First-principles data

Q: What does r²SCAN give for Ta3MoN4 (P-6m2)?
A: The calculated E_gap is 0.00 eV.

Q: What does GW (G0W0@r²SCAN) give for HfGeO4 (Cmmm) (+3% biaxial (001) strain at constant perpendicular cell length)?
A: The calculated E_gap is 3.39 eV.

Q: What does MS1 give for ordered Cd0.8Hg0.2S (I-4m2)?
A: The calculated E_gap is 1.08 eV.

Q: What does HSE give for Li2MgGeS2Se2 (C2)?
A: The calculated E_gap is 3.24 eV.

Task: estimate the GGA-PBEsol result for Ti2NbW3N6 (titanium niobium tungsten nitride) (R3).
Answer: calculated E_gap 0.00 eV

Q: What does AM05 give for Au2AgCd (P4/mmm)?
A: The calculated E_gap is 0.00 eV.

Q: What does HSE give for the Mn-Co-Al compound Mn2CoAl (F-43m) (uniaxial [001] strain of +1%)?
A: The calculated E_gap is 0.00 eV.

Task: estimate the r²SCAN result for KAlSi (potassium aluminum silicide) (P-6m2) (keeping the KGaSi lattice).
Answer: calculated E_gap 0.42 eV